Simulation summary

r²SCAN gives an O atom (bonded to 2 Ga and 1 Zn at 1.84 to 1.93 Å) in a-GaZnO (Ga:Zn = 1:5) (quenched sample no. 2, free of defects) (remark: such values missed their lab check; a learned potential made the glass) an electric quadrupole coupling constant C_Q of the O-17 nucleus of 5.34 MHz and an asymmetry parameter of the nuclear quadrupole interaction of 0.56. HSE06 on r2SCAN geometries predicts that an O atom (neighbours Ga at 1.83 Å (which has 4 O), Zn at 1.95 Å (4 O), Zn at 1.98 Å (4 O); 2.85 Å from the defect) at an O vacancy holding one H (charge -1; as H on metal; the missing O was bonded to 1 In, 2 Ga and 1 Zn; nearest metals Zn at 1.5 Å, Ga at 1.8 Å, Ga at 2.1 Å, Zn at 2.6 Å and In at 3.6 Å) in amorphous phase of In-Ga-Zn-O with 2:3:1 cation stoichiometry (remark: such values missed their lab check; a learned potential made the glass; metals trap two of the electrons, and in HSE06 such forms are almost never as stable as charge +1) has an electric quadrupole coupling constant C_Q of the O-17 nucleus of 5.49 MHz and an asymmetry parameter of the nuclear quadrupole interaction of 0.20. HSE06 on r2SCAN geometries gives an O atom (bonded to 1 Ga and 3 Zn; 2.79 Å from the defect) at interstitial H (charge -1; as H on metal; nearest metals Zn at 1.7 Å, Ga at 1.7 Å, Zn at 3.1 Å, Ga at 3.2 Å and Zn at 3.2 Å) in a-GaZnO (Ga:Zn = 5:1) (remark: such values missed their lab check; a learned potential made the glass; usually not the lowest form at this charge; includes a lasting rearrangement of the glass) an electric quadrupole coupling constant C_Q of the O-17 nucleus of 4.13 MHz. HSE06 on r2SCAN geometries predicts that an O atom (bonded to 2 In and 2 Zn; 3.40 Å from the defect) at interstitial H (charge +1; as a hydroxyl; nearest metals Zn at 2.5 Å, In at 2.5 Å, Ga at 2.6 Å, Zn at 2.7 Å and Zn at 3.0 Å) in amorphous phase of In-Ga-Zn-O with 5:1:6 cation stoichiometry (remark: such values missed their lab check; a learned potential made the glass; includes a lasting rearrangement of the glass) has an electric quadrupole coupling constant C_Q of the O-17 nucleus of -1.62 MHz. r²SCAN predicts that an O atom (bonded to 2 In and 2 Zn; 3.48 Å from the defect) at an O vacancy (charge +2; the missing O was bonded to 3 In and 1 Zn; nearest metals Zn at 2.1 Å, In at 2.2 Å, In at 2.5 Å, In at 2.7 Å and Zn at 3.4 Å) in amorphous In-Zn oxide (In:Zn = 1:1) (remark: such values missed their lab check; a learned potential made the glass) has an electric quadrupole coupling constant C_Q of the O-17 nucleus of -1.33 MHz and an asymmetry parameter of the nuclear quadrupole interaction of 0.32. LAK on r2SCAN geometries gives an O atom (bonded to 2 In and 1 Zn; 3.94 Å from the defect) at an O vacancy (charge +2; the missing O was bonded to 2 In and 1 Zn; nearest metals In at 1.9 Å, In at 2.3 Å, Zn at 2.4 Å, Ga at 3.4 Å and Ga at 3.5 Å) in non-crystalline InGaZnO4 (remark: such values missed their lab check; a learned potential made the glass; includes a lasting rearrangement of the glass) an electric quadrupole coupling constant C_Q of the O-17 nucleus of 3.43 MHz. r²SCAN gives an O atom (bonded to 2 In and 2 Ga; to 1 In and 2 Ga without the defect; 3.50 Å from the defect) at an O vacancy (charge +2; the missing O was bonded to 1 In and 2 Ga; nearest metals Ga at 2.0 Å, Ga at 2.1 Å, In at 2.2 Å, Ga at 3.2 Å and In at 3.2 Å) in a-InGaO (In:Ga = 3:1) (remark: such values missed their lab check; a learned potential made the glass) an electric quadrupole coupling constant C_Q of the O-17 nucleus of -2.74 MHz and an asymmetry parameter of the nuclear quadrupole interaction of 0.35. HSE06 on r2SCAN geometries gives an O atom (bonded to 5 In; to 4 In without the defect; 2.83 Å from the defect) at an O vacancy (charge +2; the missing O was bonded to 4 In; nearest metals In at 2.1 Å, In at 2.2 Å, In at 2.3 Å, In at 2.7 Å and In at 3.5 Å) in non-crystalline In2O3 (remark: such values missed their lab check; a learned potential made the glass; the structure isn't a minimum in HSE06; includes a lasting rearrangement of the glass) an electric quadrupole coupling constant C_Q of the O-17 nucleus of -1.56 MHz. HSE06 on r2SCAN geometries predicts that an O atom (bonded to 1 In and 2 Zn; 3.71 Å from the defect) at interstitial H (charge +1; as a hydroxyl; nearest metals Ga at 2.4 Å, Zn at 2.6 Å, Zn at 2.7 Å, Zn at 2.8 Å and Ga at 3.2 Å) in amorphous phase of In-Ga-Zn-O with 1:3:6 cation stoichiometry (remark: such values missed their lab check; a learned potential made the glass) has an electric quadrupole coupling constant C_Q of the O-17 nucleus of 4.14 MHz. LAK on r2SCAN geometries predicts that an O atom (bonded to 2 Ga and 1 Zn; 2.61 Å from the defect) at an O vacancy (charge 0; the missing O was bonded to 2 In and 1 Ga; nearest metals Ga at 1.6 Å, In at 1.7 Å, In at 2.2 Å, Zn at 2.7 Å and Ga at 2.7 Å) in amorphous phase of In-Ga-Zn-O with 1:3:2 cation stoichiometry (remark: such values missed their lab check; a learned potential made the glass) has an electric quadrupole coupling constant C_Q of the O-17 nucleus of 4.08 MHz. HSE06 on r2SCAN geometries predicts that an O atom (bonded to 3 In and 1 Zn; 3.10 Å from the defect) at an O vacancy holding one H (charge +1; as H on metal; the missing O was bonded to 2 In, 1 Ga and 1 Zn; nearest metals In at 2.0 Å, In at 2.2 Å, Ga at 2.3 Å, Zn at 2.9 Å and Ga at 3.3 Å) in amorphous phase of In-Ga-Zn-O with 3:1:2 cation stoichiometry (remark: such values missed their lab check; a learned potential made the glass) has an electric quadrupole coupling constant C_Q of the O-17 nucleus of 2.74 MHz. HSE06 on r2SCAN geometries predicts that an O atom (bonded to 1 In, 1 Ga and 1 Zn; to 2 In, 1 Ga and 1 Zn without the defect; 3.42 Å from the defect) at an O vacancy holding one H (charge -1; as H on metal; the missing O was bonded to 1 In, 1 Ga and 1 Zn; nearest metals In at 2.2 Å, In at 2.6 Å, Ga at 3.3 Å, Zn at 3.6 Å and Ga at 3.8 Å) in amorphous phase of In-Ga-Zn-O with 2:1:1 cation stoichiometry (remark: such values missed their lab check; a learned potential made the glass; it may ionize in a larger cell; metals trap two of the electrons, and in HSE06 such forms are almost never as stable as charge +1; includes a lasting rearrangement of the glass) has an electric quadrupole coupling constant C_Q of the O-17 nucleus of 3.49 MHz.